Calculated properties

We ran PBEsol ΔSCF on r2SCAN+rVV10 geometries on a surface Ru atom (bonded to 6 Al and 4 Ru, and to C and O of the adsorbate; 0.1 Å above the adsorbate-free surface's top heavy atom; one of 3 alike) beside intact adsorbed W(CO)6 on bare RuAl(110) (coverage 1.00 per nm²) (remark: its lab check passed, but had no case like this; at best metastable, as a reacted form is lower) and found that its Ru 3d5/2 binding energy shift relative to the substrate peak is 0.30 eV.